Simulation summary

Within DFT-LDA, HfO2 (space group P-3m1) is found to have a formation energy from the elements of -3.7 eV atom⁻¹. Experiment gives HfO2 (phase not stated) a formation enthalpy of -1140 kJ/mol (298 K).
ordered ZrGa1.5Al1.5 (space group #115) was studied in DFT (PBE), where its formation energy from the elements equals -0.5 eV atom⁻¹.
Within LAK, intermetallic NiCu2Al (space group #166) is found to have a formation energy from the elements of 0.0 eV atom⁻¹.
intermetallic Mn6Pt5Ni (space group #47) was studied in DFT (PBE) (remark: doubtful), where its formation energy from the elements equals -0.3 eV atom⁻¹.
Sr2ZrSnO6 (space group Amm2) was studied in DFT (PBEsol), where its formation energy from the elements equals -2.8 eV atom⁻¹.
MnSnNSb (space group #156) was studied in MACE-MPA-0 (machine-learned potential), where its formation energy from the elements equals 0.2 eV atom⁻¹.
ordered Hf0.4Zr0.6C (space group #166) was studied in PET-OMAD-S (machine-learned potential), where its formation energy from the elements equals -1.0 eV atom⁻¹.
Within DFT-LDA, the rhodium platinum telluride RhPt2Te6 (space group #12) (remark: doubtful: it includes the strain energy of another functional's geometry) is found to have a formation energy from the elements of -0.4 eV atom⁻¹.
Fe2AsI (space group P-6m2) was studied in DFT (PBEsol), where its formation energy from the elements equals 0.1 eV atom⁻¹.
intermetallic RhMn (space group #221) was studied in DFT (PBEsol), where its formation energy from the elements equals -0.1 eV atom⁻¹.
Pb3SSeTe (space group #156) was studied in DFT-LDA, where its formation energy from the elements equals -0.6 eV atom⁻¹.
Within DFT (PBE), PbZnSSe (space group #25) is found to have a formation energy from the elements of -0.4 eV atom⁻¹.
B13Ge2 (space group #166) was studied in RPBE, where its formation energy from the elements equals 0.3 eV atom⁻¹.
SnSi2Ge3 (space group #119) was studied in DFT (PBEsol), where its formation energy from the elements equals 0.1 eV atom⁻¹.
Within SevenNet-0+D3(BJ) (machine-learned potential), the calcium lead hafnium oxide CaPbHf2O6 (space group #123) is found to have a formation energy from the elements of -3.0 eV atom⁻¹.
Within RPBE, SnGeSiS6 (space group #9) (remark: doubtful: it includes the strain energy of another functional's geometry) is found to have a formation energy from the elements of -0.3 eV atom⁻¹.
the tantalum tungsten sulfide TaWS4 (space group #164) was studied in DFT (r2SCAN) (remark: doubtful: it includes the strain energy of another functional's geometry), where its formation energy from the elements equals -1.1 eV atom⁻¹.
Hf3SnO8 (space group P-43m) was studied in DFT-LDA, where its formation energy from the elements equals -3.4 eV atom⁻¹.
intermetallic Cu3Mn (space group #47) was studied in DFT (PBEsol) (remark: not the ground state), where its formation energy from the elements equals 0.1 eV atom⁻¹.
Within DFT (PBE), HfTi3Nb2N6 (space group P3m1) (remark: doubtful: it includes the strain energy of another functional's geometry) is found to have a formation energy from the elements of -1.5 eV atom⁻¹.
sinoite (Si2N2O) was studied in MACE-MPA-0+D3(BJ) (machine-learned potential), where its formation energy from the elements equals -1.8 eV atom⁻¹. When Si2N2O (Cmc21) is measured, the formation enthalpy is -887.5 kJ/mol (sinoite, 298.15 K).
Within MACE-MPA-0 (machine-learned potential), Fe2CoPd (space group Pmmm) is found to have a formation energy from the elements of 0.0 eV atom⁻¹.
the tin copper oxide Sn5CuO6 (space group #6) was studied in r²SCAN+D3(BJ), where its formation energy from the elements equals -1.3 eV atom⁻¹.
the manganese bismuth vanadium oxide Mn2BiVO6 (space group #63) was studied in PBE+U, where its formation energy from the elements equals -2.1 eV atom⁻¹.
the lanthanum iron aluminum oxide La2FeAlO6 (space group #148) was studied in rSCAN (remark: doubtful: it includes the strain energy of another functional's geometry), where its formation energy from the elements equals -3.1 eV atom⁻¹.
Within DFT (PBE), In4AuAlAs5P (space group #8) is found to have a formation energy from the elements of -0.2 eV atom⁻¹.
Within DFT-LDA, ordered InSe0.75S0.25 (space group #156) (remark: doubtful: it includes the strain energy of another functional's geometry) is found to have a formation energy from the elements of -0.5 eV atom⁻¹.
Within DFT (PBEsol), WPtSe4 (space group P2/m) (remark: doubtful: it includes the strain energy of another functional's geometry) is found to have a formation energy from the elements of -0.2 eV atom⁻¹.
LaMn2Pt2As6 (space group C2/c) was studied in DFT (PBE), where its formation energy from the elements equals -0.4 eV atom⁻¹.
CsTlGe2Cl6 (space group P4/mmm) was studied in DFT (PBE) (remark: doubtful: it includes the strain energy of another functional's geometry), where its formation energy from the elements equals -1.1 eV atom⁻¹.
the hafnium titanium vanadium nitride HfTi4V2N7 (space group #160) was studied in SevenNet-l3i5 (machine-learned potential), where its formation energy from the elements equals -1.6 eV atom⁻¹.
Within MS2, Ca6CN2Te (space group #123) (remark: doubtful: it includes the strain energy of another functional's geometry) is found to have a formation energy from the elements of -0.6 eV atom⁻¹.